DFT results

TASK predicts that interstitial H near the interfaces of HfO2 on an interfacial SiO2 layer on Si(110) (1.7 Å into the amorphous SiO2 from interface 4, the lower (110) face of Si against SiO2, bonded to 1 O at charge +1, bonded to 2 Hf at charge -1) (remark: one site in one model; one charge is only metastable; the H stays a proton, with its electrons on the stack's own atoms; a charge may be bound only by the small cell; its depth differs with its charge; the same calculation in HSE06 missed its lab check) has an ε(0/-1) − E_VBM, Si of -0.27 eV. r2SCAN predicts that a Zn atom (bonded to 5 O; to 4 O without the defect; 2.65 Å from the defect) at interstitial H (charge -1; as a hydroxyl; nearest metals In at 2.5 Å, Zn at 2.7 Å, Zn at 2.7 Å, Zn at 2.7 Å and Zn at 2.7 Å) in amorphous multicomponent oxide with In, Ga and Zn cations in a mole ratio of 1:1:4 (remark: not checked against measurements; a learned potential made the glass; metals trap two of the electrons, and in HSE06 such forms are almost never as stable as charge +1; includes a lasting rearrangement of the glass; without the cell's charged background, about 0.2 eV higher per unit of positive charge; with the core hole its sign may differ) has a Zn 1s XPS binding energy shift (initial-state approximation) referenced to the mean of all Zn sites in the defect-free film of -0.28 eV and an initial-state Zn 1s core-level shift (CLS) from the same atom's binding energy in the pristine structure of -0.27 eV. HSE06 predicts that interstitial H near the pseudomorphic Al0.25Ga0.75N/GaN(0001) interface (2.5 Å into the Al0.25Ga0.75N from interface 1, the Ga face, (0001), of GaN against Al0.25Ga0.75N, bonded to 1 N at charge +1, bonded to 3 Ga at charge -1) (remark: one site in one model; shallow levels aren't counted) has a most stable defect charge state with the Fermi energy at the valence-band maximum of GaN of 1 e and a stable charge state for the Fermi level at the GaN conduction band minimum of -1 e. RPBE//rev-vdW-DF2 predicts that the reaction Al(CH3)3* → Al(CH3)2* + CH3* on Rh(111) precovered with 6.0 Cl per nm² (1.01 nm² cell) (remark: the layer rearranges into a higher form than its reference, and a lower one may exist) has an apparent activation barrier, referenced to the gas-phase reactant of 0.25 eV and a difference in gas-referenced transition-state energy between the covered and clean surfaces (covered − clean) of 1.09 eV. HSE06 predicts that a Re_Zr center in baddeleyite (zirconium dioxide) (net spin 2 μB at charge +1 and 3 μB at charge 0) (remark: a lower electronic state was found; from an extrapolated curve; such barriers missed their lab check, and real ones can be far lower) has a classical barrier to electron trapping by the defect in charge state +1, from configuration-coordinate curves of 0.10 eV. PBEsol (partly with r2SCAN force constants) + T-matrix and Boltzmann transport gives a Sb_Si center in β-silicon carbide (charge +1, no free-carrier scattering, 1e20 defects/cm³, 300 K, relaxation-time approximation) (remark: the same calculation in r2SCAN missed its lab check on dopants that give free carriers; the defect's scattering is probably a little low; may not be converged in the phonon mesh; from a small supercell, whose images affect the defect strongly) a frequency below which phonons carry 50% of the heat of 2.9 THz and a phonon mean free path at 50% cumulative thermal conductivity of 400 nm. harmonic transition-state theory on rev-vdW-DF2 gives cleavage of hydrogen from surface-bound H2O, with OH and H both staying adsorbed, on RuAl(100) terminated by aluminum (remark: this method missed its lab check on barriers) a log10 of the forward rate constant in s⁻¹ at 200 °C of 10.0, a log10 of the forward rate constant in s⁻¹ at 300 °C of 10.4, a log10 of the forward rate constant in s⁻¹ at 400 °C of 10.7, a log10 of the backward rate constant in site⁻¹ s⁻¹ at 300 °C and unit coverages of 1.7 and a log₁₀ of the surface reaction probability per collision from the gas phase at 300 °C of -0.4. HSE06 on r2SCAN geometries predicts that Be on In's site at the In core of the 90° Shockley partial in InP [F-43m] (Burgers vector 1/6⟨112⟩, line along ⟨110⟩, glide plane (111), core structure: glide set, with the double-period reconstruction, one defect per 16.7 Å of line) (remark: not checked against measurements) has a thermodynamically stable defect charge state at the core, EF at 64% of the band gap above the VBM of 1 e and an equilibrium charge state q in the bulk for EF = E_VBM + 64% of Eg of -1 e.